Formula	Symmetry	Functional	Remark	D(E) averaged from about 0.2 eV below to about 0.2 eV above EF [states/eV per atom]
B4Fe3Pt	No. 6	DFT-PBEsol	doubtful: the average over energy may be far from the value at the Fermi level itself, and can even change the other way	0.647